Calculated properties

Crystal & System & Functional & Remark & d_max(Ru–B) to the adsorbate [Å] \\
\hline
clean RuAl(110) & surface Ru atom (bonded to H, 6 Al and 4 Ru, and to 2 B of the adsorbate; 0.2 Å above the adsorbate-free surface's top heavy atom) beside reacted B2H6 (split into B2H4 (on Ru) and 2 × H (on Ru)), adsorption density 1.00 nm⁻² & r2SCAN+rVV10 & other products may be lower & 2.32 \\